First-principles data

Calculations on the reactant complex of the gas-phase protolysis WH2Cp2 + HCl → WH2CpCl + CpH (singlet) with ωB97M-V//ωB97X-D3(BJ) (remark: not checked against measurements) yield an enthalpy relative to the separated reactants at 298 K of -33.5 kJ/mol.
With harmonic transition-state theory on RPBE//rev-vdW-DF2, we obtain for cyclo[CH(SiI3)CHCHCHCH]* → Cp(ads) + SiI3* on the Si-terminated (10-12) surface of NbSi2 a log10 of the reverse reaction rate per site in s⁻¹ at unit coverages and 300 °C of -0.3 and a log10 of the reaction probability per incident gas molecule at 300 °C of -14.7.
With B2GP-PLYP-D3(BJ)//ωB97X-D3(BJ), we obtain for the gas-phase dissociative ionization e⁻ + GaMe(iBu) → GaMe + iBu⁺ (rearranged) + 2 e⁻ (remark: not checked against measurements) an E_th (thermochemical, 0 K) of 7.76 eV.
With r2SCAN+rVV10, we obtain for the SiF2 adsorption complex on Si0.5Ge0.5(100)-(2x1) at an hydrogen coverage of one atom per dimer atom (adsorbed without dissociation, 0.82/nm²) (remark: one random arrangement of the alloy; at best metastable, as a reacted form is lower in r2SCAN+rVV10) a shortest Si(adsorbate)-H(surface) bond length of 1.86 Å and a maximum change in Si–F bond length upon adsorption of 0.028 Å.